DFT-LDA run on YAl₃O₆ (space group R3, rhombohedral), under uniaxial strain of -3.6% in the [0001] direction, other dimensions fixed finished: mean distance to the closest neighbouring atom = 1.872 Å, minimum first-shell distance around Y = 2.115 Å, first-shell Y bond distance (max.) = 2.115 Å
DFT-LDA run on ZnLaScO₄ (space group I4mm, tetragonal) finished: V/N = 12.2 Å³/atom
PET-OMat-S (machine-learned potential) run on tin difluoride (space group P4₁2₁2, tetragonal), under uniaxial strain of +1.6% in the [100] direction, other dimensions fixed (remark: without LO-TO splitting) finished: maximum zone-center phonon frequency (no LO-TO splitting) = 407 cm⁻¹
GFN1-xTB (tight binding) run on ordered GaP₀.₂₅As₀.₇₅ (space group Amm2, orthorhombic), (001)-plane biaxial strain: +1.5% finished: strain energy = 2.771 meV per atom, average in-plane stress (σxx + σyy)/2 (tensile > 0) = 1.242 GPa